r2SCAN+rVV10 predicts that an orthorhombic (Pca2_1) Hf0.5Zr0.5O2(001) ferroelectric capacitor with W(110) electrodes at zero bias (8 cation planes thick, ordered alloy, bcc W strained to fit the film, abrupt single-domain model, polarization counted from cubic fluorite, with 1/6 O removed for each outermost cation at its top interface, polarized toward the top interface, at the interface that the polarization points away from) (remark: not checked against measurements) has a number of contacts from film O to electrode W, normalized by interface area of 18.9 per nm², a length of the shortest contact between oxygen in the film and tungsten in the electrode of 2.07 Å, a mean contact distance d(O_film–W_electrode) of 2.18 Å, a number of contacts from film Zr to electrode W, normalized by interface area of 13.9 per nm², a length of the shortest contact between zirconium in the film and tungsten in the electrode of 2.94 Å and a mean contact distance d(Zr_film–W_electrode) of 3.41 Å.